According to r2SCAN, BaAu₄Al₄ in P4₂/nmc has a Bader volume averaged over Ba sites of 25.5 Å^3, a Bader volume averaged over Au sites of 30.4 Å^3 and a Bader volume averaged over Al sites of 9.2 Å^3. According to r2SCAN, Rb₂NaHgF₆ in I4/mmm has a Bader volume averaged over Rb sites of 25.6 Å^3, a Bader volume averaged over Na sites of 7.5 Å^3, a Bader volume averaged over Hg sites of 15.1 Å^3 and a Bader volume averaged over F sites of 15.9 Å^3. At the r2SCAN+rVV10 level, LiHF in Fmmm shows a Bader volume averaged over Li sites of 2.9 Å^3, a Bader volume averaged over H sites of 7.5 Å^3 and a Bader volume averaged over F sites of 14.6 Å^3. According to r2SCAN, CaAu₂Al₂ in P4/nmm has a Bader volume averaged over Ca sites of 14.3 Å^3, a Bader volume averaged over Au sites of 33.8 Å^3 and a Bader volume averaged over Al sites of 9.3 Å^3.